Computed values

Q: What does the study of adsorption in HSE06 (starting from r2SCAN+rVV10's structures) give for the (110) surface of beryllium telluride (F-43m, cubic) (slab: large)?
A: The adsorption energy of NH3 by HSE06 is -1.50 eV.

Task: estimate the the study of adsorption in HSE06 (starting from r2SCAN's structures) result for the (0001) surface of Ca2BeZn3P4 (P-3m1).
Answer: adsorption energy of NH3 by HSE06 -1.05 eV

Task: estimate the the study of adsorption in HSE06 (starting from r2SCAN's structures) result for the (10-14) surface of calcite-type chromium(III) borate (slab: large).
Answer: adsorption energy of NH3 by HSE06 -1.57 eV

Task: estimate the the study of adsorption in HSE06 (starting from r2SCAN's structures) result for the (100) surface of ScAlO3 (C2/m).
Answer: adsorption energy of NH3 by HSE06 -0.64 eV